[PET-OMat-S (machine-learned potential)] AgCaSrBa2 (P4/mmm): shear modulus (VRH average) = 7.26 GPa, modulus of elasticity (Hill average) = 18.57 GPa, C11 = 29.26 GPa, C12 = 2.64 GPa, C13 = 8.87 GPa, C33 = 26.52 GPa
[MACE-MPA-0 (machine-learned potential)] AlZr6N (R-3): shear modulus (VRH average) = 32.84 GPa, modulus of elasticity (Hill average) = 89.03 GPa, C11 = 154.2 GPa, C12 = 73.97 GPa, C13 = 68.12 GPa, C33 = 200.2 GPa
[PET-MAD-S 1.6 (machine-learned potential)] Al5In2As4Sb3 (R3m): shear modulus (VRH average) = 29.72 GPa, modulus of elasticity (Hill average) = 75.87 GPa, C11 = 100.2 GPa, C12 = 36.09 GPa, C13 = 30.81 GPa, C33 = 114.1 GPa
[SevenNet-l3i5 (machine-learned potential)] Cu2ZrCa (P4/mmm): shear modulus (VRH average) = 27.93 GPa, modulus of elasticity (Hill average) = 74.73 GPa, C11 = 101.2 GPa, C12 = 66.23 GPa, C13 = 60.11 GPa, C33 = 117.2 GPa